harmonic transition-state theory on optB88-vdW//rev-vdW-DF2 gives the reaction Sc(N(CH3)2)2* + H* → Sc(N(CH3)2)* + HN(CH3)2* on Al/Sc-terminated Al3Sc(111) (remark: the same calculation in rev-vdW-DF2 missed its lab check on barriers; the saddle is only one stage's, and another may be higher; DFT didn't follow the whole path) a log10 of the forward rate constant in s⁻¹ at 200 °C, per site at unit coverages of -0.5, a log10 of the forward rate constant in s⁻¹ at 300 °C, per site at unit coverages of 2.2, a log10 of the forward rate constant in s⁻¹ at 400 °C, per site at unit coverages of 4.0 and a log10 of the backward rate constant in site⁻¹ s⁻¹ at 300 °C and unit coverages of 10.3.
HSE06//r2SCAN+rVV10 predicts that the reaction OH(surface) + 1/2 Cl2(g) → Cl(surface) + 1/2 O2(g) + 1/2 H2(g) on hydroxylated (0001) surface of α-Al2O3 (15.3 bridging OH per nm²) after OH-to-Cl exchange of 0.7 per nm² (simulation cell with a 1.37 nm² cross-section parallel to the surface) (remark: not checked against measurements) has a cumulative average reaction energy up to this coverage, starting from zero of 1.96 eV.
r2SCAN+rVV10 gives a 5-atom rhenium nucleus on the surface of monolayer WSe2 (lowest total energy among the structures sampled, no cluster-surface reaction) (remark: this method missed its lab check; rests on an intact structure that is metastable against reacting with the surface) an energy per atom to break the cluster up completely into isolated adatoms on the surface of 3.34 eV, an adatom detachment energy (one atom, final state an isolated adatom) of 4.98 eV and a splitting energy into 3-atom + 2-atom adsorbed clusters of 5.59 eV.
ωB97M-V without VV10//ωB97X-D3(BJ) gives gaseous InMe2Cl (name: chlorodimethylindium) (remark: not checked against measurements) a mean static electronic polarizability ⟨α⟩ of 11.5 Å³.
r2SCAN+rVV10 gives a free-standing (001) film of 3 cation layers cut from rutile (P42/mnm) SnO2 (bare) (remark: not checked against measurements) an out-of-plane distance between metal-ion layers 1 and 2, numbered from each free surface and averaged over the two of 1.504 Å.
HSE06 predicts that Cr on Ga's site in InGaZnO4 [P2/m] (with its cations ordered, in its lowest form at each charge) (remark: the supercell may bias an open shell's anisotropy; not checked against measurements) has a ΔE_f (q = +1, E_F = E_VBM) at a hydrostatic volume change ΔV/V_0 = -1.5% of 12 meV, a ΔE_f (q = +1, E_F = E_VBM) at a hydrostatic volume change ΔV/V_0 = +1.5% of -11 meV, a strain-induced shift in formation energy under -2% in-plane biaxial strain on (001), q = +1, E_F = E_VBM of -120 meV, a strain-induced shift in formation energy under +2% in-plane biaxial strain on (001), q = +1, E_F = E_VBM of 107 meV, a ΔE^f (q = +1, E_F = E_v, σ ∥ [100], ε = -1%) of -10 meV and a ΔE^f (q = +1, E_F = E_v, σ ∥ [100], ε = +1%) of 8 meV.
r2SCAN-D4//PBE0-D3(BJ) predicts that the gas-phase reaction TeHMe → TeH + Me (remark: spin-orbit coupling is treated only roughly) has a reaction enthalpy for bond cleavage at 298 K of 201.9 kJ mol⁻¹.
ωB97M-V//ωB97X-D3(BJ) predicts that the gas-phase dissociation SiF3(Me-amd)⁺ → SiF2(Me-amd) + F⁺ (Me-amd: N,N'-dimethylacetamidinato) (remark: not checked against measurements) has a dissociation energy (T = 0 K) of 15.89 eV.
r2SCAN gives the point defect Mo_i in wurtzite gallium(III) nitride (spin-polarized, total moment 3 μB at charge state +3 and 2 μB at charge state +2) (remark: this method missed its lab check) a (+3/+2) triple donor level above the valence band of 1.02 eV and a (+3/+2) triple donor level below the conduction band of 1.35 eV.
transition-state theory on r2SCAN+rVV10 (no better than guessing on published processes) gives the initial uptake of (cyclopentadienyl)tris(dimethylamido)hafnium after the inhibitor methanesulfonic acid (100 Pa; a layer with a one-molecule gap in each cell wherever it stays) on clean W(110) vs. amorphous SiO2 with 4.1 OH/nm² (precursor partial pressure 10 Pa) (remark: this method missed its lab check on sticking probabilities; first steps on ideal surfaces, not a film's selectivity; one patch of a glass that a learned potential made; the slab has a lower form; this approach missed its lab check on selectivity; uptake on SiO2 is rough; uptake on W(110) is rough) an orders of magnitude by which uptake on W(110) is faster than on SiO2 at 150 °C of -20.9 and an orders of magnitude by which uptake on W(110) is faster than on SiO2 at 250 °C of -17.1.
BEEF-vdW on rescaled rev-vdW-DF2 geometries gives a single Si-for-Ni substitution 4.2 Å under the mixed Al–Ni termination of NiAl(110) (remark: the same calculation in rev-vdW-DF2 missed its lab check on pure metals) an E_f(Si_Ni) vs. solid Si and FM bulk Ni of 2.12 eV.
r2SCAN gives a free-standing (110) nanofilm (thickness 2.34 nm) of tantalum metal [Im-3m] (10-atomic-layer film with current flowing along [001] at 300 K) (remark: not checked against measurements) a ballistic Landauer conductance per unit width at μ − E_F = -0.2 eV of 53.2 G₀/nm, a ballistic Landauer conductance per unit width at μ − E_F = -0.1 eV of 51.1 G₀/nm, a ballistic Landauer conductance per unit width at μ − E_F = +0.1 eV of 47.2 G₀/nm and a ballistic Landauer conductance per unit width at μ − E_F = +0.2 eV of 44.2 G₀/nm.